Calculated properties

We ran DFT-LDA on anatase-type TiO2 with Ti-site co-doping by 1 Ga and 1 Ta per 16 formula units (lowest arrangement found, stress-free, space group Pmm2, the ideal anatase cell's axes a ≤ b, single domain at 0 K and fixed strain) (remark: the same calculation in r2SCAN+rVV10 missed its lab check) and found that its permittivity between fields of ±1 MV/cm (along a) is 48.2, its polarization induced by 1 MV/cm (along a) is 4.18 μC/cm² and its energy density stored at 1 MV/cm (along a) is 2.09 J/cm³.